Simulation summary

compound	space group	method	remark	ΔH_mix relative to Cu3TaSe4 (P-43m) and Cu3TaS4 (P-43m) [meV atom⁻¹]
Cu3TaSe2S2	Cmm2	PBEsol+U	doubtful: it includes the strain energy of another functional's geometry	-3.095